Calculated properties

Calculations on adsorbed NH2NH on a ruthenium (10-15) surface already covered with 1.8 ethylbenzene molecules per square nanometer (1.69 nm² cell, PhEt: ethylbenzene) with optB88-vdW//rev-vdW-DF2 (remark: the same calculation in rev-vdW-DF2 missed its lab check on clean surfaces) yield a formation energy ΔE_f with respect to gaseous NH3 and H2 of 0.31 eV.
Calculations on W on Hf's site near the interface of amorphous HfO2 on monolayer WS2 (5.7 Å into the amorphous HfO2 from interface 1, at a site bonded to 6 O, Fermi level at the VBM of monolayer WS2, against bcc W and hcp Hf) with HISS (remark: one site in one model; a hybrid's energy for a metal is a doubtful reference; not checked against measurements) yield a formation energy of the defect with charge q = +2 of 2.00 eV, a formation energy of the defect with charge q = +1 of 3.52 eV and a formation energy of the defect with charge q = 0 of 5.85 eV.